PBE+U run on Pd(100)|NiO|NiO|MgO at +1.4% strain finished: surface work function = 3.51 eV, ΔE_ordering = 82.3 meV, work of separation W_sep = 0.836 J m-2